intermetallic NbCr₄Ga (F-43m) by AM05 → mean density of states in a window of roughly ±0.4 eV centred on E_F 0.644 states/eV per atom